DFT results

compound & space group & system & functional & remark & energy of formation [eV] \\
\hline
Ti2CSn MAX phase & P63/mmc & neutral Sn vacancy, 32-atom cell, from the pure elements & r2SCAN+rVV10 & doubtful: it includes the strain energy of another functional's geometry & 2.1 \\
AlCl3 & - & neutral Al-on-Cl antisite in a sheet, 32-atom cell, Al-rich & r²SCAN & - & 3.5 \\
VNbO4 & P21/c & neutral O vacancy (next to 2 Nb and 1 V), 36-atom cell, from the pure elements & r²SCAN & doubtful: it includes the strain energy of another functional's geometry & 6.1 \\
cubic NaAg$_2$ & Fd-3m, No. 227 & neutral missing sodium atom, 24-atom cell, Na-rich & LAK & doubtful: it includes the strain energy of another functional's geometry & 0.6 \\
rhombohedral Hf$_4$ZrC$_5$ & R-3m, No. 166 & neutral missing carbon atom (site 2 of 3), 30-atom cell, from the pure elements & GGA-PBEsol & - & 1.0 \\
rhombohedral SnCdSeTe & R3m, No. 160 & neutral missing selenium atom, 28-atom cell, from the pure elements & r²SCAN & - & 2.2 \\
monoclinic HfTi$_3$O$_8$ & Pm, No. 6 & neutral missing oxygen atom (site 5 of 8), 24-atom cell, from the pure elements & WC & doubtful: it includes the strain energy of another functional's geometry & 5.8 \\
hexagonal GaNbC$_2$ & P6$_3$mc, No. 186 & neutral gallium antisite on the niobium site, 32-atom cell, from the pure elements & GGA-PBEsol & doubtful & 3.2 \\
cubic Nb$_6$InSn & Pm-3, No. 200 & neutral indium antisite on the tin site, 32-atom cell, from the pure elements & PET-OMAD-S (machine-learned potential) & - & 0.8 \\
tetragonal In$_4$GaSb$_5$ & I-4, No. 82 & neutral missing indium atom, 30-atom cell, from the pure elements & PET-OMat-S (machine-learned potential) & - & 2.1 \\
BaTiO3 & Pm & neutral O vacancy (next to 2 Ti), 30-atom cell, from the pure elements & GGA-PBEsol & - & 5.5 \\
tetragonal Hf$_3$ZrO$_8$ & I-42m, No. 121 & neutral missing oxygen atom (10-fold site), 24-atom cell, from the pure elements & AM05 & doubtful: it includes the strain energy of another functional's geometry & 6.1 \\
trigonal GeSi$_2$C$_2$Sn & P3m1, No. 156 & neutral missing germanium atom, 24-atom cell, from the pure elements & optB88-vdW & doubtful: it includes the strain energy of another functional's geometry & 0.5 \\
rhombohedral LiNbO$_3$ & R3c, No. 161 & neutral native lithium interstitial, 40-atom cell, from the pure elements & MACE-MPA-0 (machine-learned potential) & - & -2.1 \\
cubic Si$_4$Ge$_3$C & P-43m, No. 215 & neutral carbon antisite on the silicon site, 64-atom cell, from the pure elements & optB88-vdW & doubtful: it includes the strain energy of another functional's geometry & 2.1 \\
SiO2 & P1 & neutral O vacancy (site 6 of 8), 24-atom cell, Si-rich & GGA-PBEsol & - & 1.0 \\